DFT results

PBEsol with the coupling to phonons gives N2 Pa1 Sr2 (space group No. 164) a Sommerfeld constant γ of 12.89 mJ/(mol K²).
PBE predicts that Fe2 Hf2 O11 Ta2 (space group No. 2) has a magnetic moment of 0.00 μ_B/atom.
r2SCAN+rVV10 gives Cs7Sn2Cl11 (space group Pmm2) an enthalpy of formation of -1.99 eV atom⁻¹.
r2SCANh predicts that Li5CuSe3 (space group Imm2) has a calculated bandgap energy of 3.12 eV.
HSE06 predicts that BaSnF4 (space group P4/nmm) has a calculated bandgap energy of 4.48 eV.
r2SCAN gives Cu1 F6 Hg1 Rb1 (space group No. 74) an enthalpy of formation of -2.02 eV atom⁻¹.
r2SCAN predicts that In1 Sc2 Zr7 (space group No. 11) has a B_0 of 85 GPa.
r2SCAN predicts that F6 Mn1 V1 (space group No. 14) has a magnetic moment of 0.75 μ_B/atom.